* NNiZr3 (Cmcm): r²SCAN plasma energy 3.30 eV, root-mean-square Fermi velocity 3.82 ×10⁵ m/s, resistivity–mean free path product (ρλ) 17.7 ×10⁻¹⁶ Ω m², minimum unscreened plasma frequency 2.76 eV, Drude plasma energy (maximum over directions) 3.66 eV, ρλ along the most favorable axis 14.8 ×10⁻¹⁶ Ω m²
* B36CCa2Si9 (Cm): r²SCAN plasma energy 1.52 eV, root-mean-square Fermi velocity 1.84 ×10⁵ m/s, resistivity–mean free path product (ρλ) 42.6 ×10⁻¹⁶ Ω m², minimum unscreened plasma frequency 1.23 eV, Drude plasma energy (maximum over directions) 1.76 eV, ρλ along the most favorable axis 33.5 ×10⁻¹⁶ Ω m²
* Y2FeAl8 (P4/mmm): r²SCAN plasma energy 3.30 eV, root-mean-square Fermi velocity 5.25 ×10⁵ m/s, resistivity–mean free path product (ρλ) 25.4 ×10⁻¹⁶ Ω m², minimum unscreened plasma frequency 3.15 eV, Drude plasma energy (maximum over directions) 3.38 eV, ρλ along the most favorable axis 24.4 ×10⁻¹⁶ Ω m²
* CFePtY2 (P4/mmm): r²SCAN plasma energy 3.56 eV, root-mean-square Fermi velocity 4.19 ×10⁵ m/s, resistivity–mean free path product (ρλ) 18.0 ×10⁻¹⁶ Ω m², minimum unscreened plasma frequency 2.90 eV, Drude plasma energy (maximum over directions) 4.60 eV, ρλ along the most favorable axis 13.1 ×10⁻¹⁶ Ω m²
* Hf5Al2C3 (R-3m): r²SCAN plasma energy 3.83 eV, root-mean-square Fermi velocity 6.06 ×10⁵ m/s, resistivity–mean free path product (ρλ) 20.8 ×10⁻¹⁶ Ω m², minimum unscreened plasma frequency 1.76 eV, Drude plasma energy (maximum over directions) 4.53 eV, ρλ along the most favorable axis 15.2 ×10⁻¹⁶ Ω m²
* La4Te5Y (I4/mmm): r2SCAN+rVV10 plasma energy 4.31 eV, root-mean-square Fermi velocity 5.85 ×10⁵ m/s, resistivity–mean free path product (ρλ) 16.6 ×10⁻¹⁶ Ω m², minimum unscreened plasma frequency 3.63 eV, Drude plasma energy (maximum over directions) 4.61 eV, ρλ along the most favorable axis 14.7 ×10⁻¹⁶ Ω m²
* BaCu4Ge2 (Cmmm): r²SCAN plasma energy 5.30 eV, root-mean-square Fermi velocity 7.07 ×10⁵ m/s, resistivity–mean free path product (ρλ) 13.0 ×10⁻¹⁶ Ω m², minimum unscreened plasma frequency 4.79 eV, Drude plasma energy (maximum over directions) 5.67 eV, ρλ along the most favorable axis 11.1 ×10⁻¹⁶ Ω m²
* MnV6W5 (Immm): r²SCAN plasma energy 5.01 eV, root-mean-square Fermi velocity 4.89 ×10⁵ m/s, resistivity–mean free path product (ρλ) 10.3 ×10⁻¹⁶ Ω m², minimum unscreened plasma frequency 3.42 eV, Drude plasma energy (maximum over directions) 5.99 eV, ρλ along the most favorable axis 7.64 ×10⁻¹⁶ Ω m²